r²SCAN+rVV10 gives bis(acetylacetonato)dicarbonylruthenium adsorbed on bare C54 TiSi2(001) surface (A = 1.57 nm² per cell) (remark: a lower, reacted state exists; includes a rearrangement of the surface; the adsorbed molecule has a nearly broken bond; the slab has a lower form) a d_min(O_molecule–Si_surface) of 1.69 Å, a d_min(O_molecule–Ti_surface) of 1.96 Å, a d_min(C_molecule–Si_surface) of 1.95 Å, a relative lengthening of the molecule's most elongated Ru-O bond upon adsorption of 92 % and a net Bader charge of the adsorbed molecule of -3.20 e. r²SCAN+rVV10 predicts that tricarbonyl(2,3-dimethylbutadiene)ruthenium adsorbed on a full inhibitor layer of (dimethylamino)trimethylsilane (bound by SiMe3(NMe2) + H* → SiC3H9* + C2H7N; 0.7 per nm²) on methylated a-SiO2 (SiOCH model) with 2.8 Si-CH3 and 1.4 OH per nm² (A = 1.45 nm² per cell) (remark: one patch of a glass that a learned potential made; the slab may have a lower form) has a d_min(O_molecule–Si_surface) of 3.23 Å, a Ru height of the precursor above the pristine layer's top heavy atom of -0.2 Å and a net Bader charge of the adsorbed molecule of -0.01 e. r²SCAN+rVV10 gives ethanol adsorbed on 2×1-reconstructed Si(100) with both atoms of each dimer terminated by one H apiece (A = 1.18 nm² per cell) a d_min(O_molecule–Si_surface) of 3.26 Å.